Pb2ZrTiO6 (R3m), Ca on Pb's site, on the 3a site with 9 O neighbours at a mean 2.77 Å / DD-RSH-CAM (remark: this charge state isn't settled) / d_NN(Ca–O) at q = +4: 2.39 Å / distance of the Ca atom from the lattice site, charge +4: 0.19 Å / d_NN(Ca–O) at q = +3: 2.32 Å / distance of the Ca atom from the lattice site, charge +3: 0.45 Å / d_NN(Ca–O) at q = 0: 2.37 Å / distance of the Ca atom from the lattice site, charge 0: 0.27 Å